Calculated properties

Q: What does r²SCAN give for tantalum trialuminide (I4/mmm) (tI8 D0₂₂, stretched along [111] under uniaxial stress)?
A: The strain perpendicular to both the pulling direction and [1-10] at 1% axial extension is -0.2 %, the strain perpendicular to both the pulling direction and [1-10] at 2.5% axial extension is -0.5 %, the strain perpendicular to both the pulling direction and [1-10] at 5% axial extension is -1.0 %, the strain perpendicular to both the pulling direction and [1-10] at 7.5% axial extension is -1.5 %, the strain perpendicular to both the pulling direction and [1-10] at 10% axial extension is -2.0 % and the strain perpendicular to both the pulling direction and [1-10] at 12.5% axial extension is -2.6 %.

Q: What does r²SCAN give for an ordered alloy with Mo on 1 of 16 W sites in wolfram (Im-3m) (W15Mo cell in Pm-3m, no net charge, uniaxial-stress tension in [100], other stress components zero)?
A: The transverse strain along [010] at 15% tensile strain is -4.4 %, the transverse strain along [010] at 17.5% tensile strain is -5.2 % and the transverse strain along [010] at 20% tensile strain is -6.3 %.

Task: estimate the r²SCAN result for tantalum(III) nitride (P-62m) (ε phase, tension parallel to [2-1-10] under uniaxial-stress conditions).
Answer: transverse strain along [0001] at 20.9% tensile strain -1.9 %, transverse strain along [0001] at 21.2% tensile strain -1.9 % and transverse strain along [0001] at 22.5% tensile strain -1.8 %

Q: What does r²SCAN give for trinickel silicide (Pm-3m) (Cu3Au-type (L1_2), tensile loading in the [110] direction, zero transverse and shear stresses) (remark: past the first instability in r2SCAN)?
A: The strain perpendicular to both the pulling direction and [001] at 12.5% axial extension is -0.6 %.